First-principles data

Formula & Case & Functional & Remark & Result \\
\hline
am-SiO$_{2}$ with a surface OH concentration of 4.1 per nm² & C atom (in C3H9OSi; bonded to 3 H and Si; one of 2 alike) of the adsorbed product of the step O-H* + SiMe3(OMe) → O-SiMe2(OMe)* + CH4, coverage 0.69 × 10¹⁴ cm⁻² & HSE06 ΔSCF on r2SCAN+rVV10 geometries & not checked against measurements; one small patch, and a learned potential made the glass; the surface is metastable, as it has a lower form; the product may have lower forms & C 1s core-level shift referenced to C with 3 H neighbours and one Si neighbour in SiMe3(OMe) vapour 0.09 eV \\
bare amorphous Al2O3 & C atom (bonded to 2 H, C and S) of intact adsorbed EtSH, coverage 0.90 per nm² & PBEsol ΔSCF on r2SCAN+rVV10 geometries & not checked against measurements; one small patch, and a learned potential made the glass; at best metastable, as a reacted form is lower & core-level C 1s binding-energy shift relative to C bonded to 2 H, C and S in gaseous EtSH 0.21 eV \\
β-Si3N4(0001) with 6.0 NH2 and 6.0 NH per nm² & C atom (in a molecule with no bond to the surface; bonded to N and 3 C) of intact adsorbed Ta(NtBu)(NEt2)3, coverage 0.67 per nm² & PBEsol ΔSCF on r2SCAN+rVV10 geometries & not checked against measurements & core-level C 1s binding-energy shift (relative to C bonded to N and 3 C in gaseous Ta(NtBu)(NEt2)3) -0.77 eV \\
am-HfO$_{2}$ with a surface OH concentration of 6.7 per nm² & C atom (bonded to 3 H and N; one of 10 alike) of intact adsorbed Ta(NMe2)5, coverage 0.84 × 10¹⁴ cm⁻² & r2SCAN ΔSCF on r2SCAN+rVV10 geometries & not checked against measurements; one small patch, and a learned potential made the glass; a bond of the surface opens & C 1s binding energy shift with respect to C bonded to 3 H and N in gaseous pentakis(dimethylamido)tantalum -0.67 eV; initial-state part of the C 1s shift (relative to C bonded to 3 H and N in gaseous Ta(NMe2)5) 0.33 eV; final-state (screening) part of the C 1s shift (relative to C bonded to 3 H and N in gaseous Ta(NMe2)5) -1.00 eV \\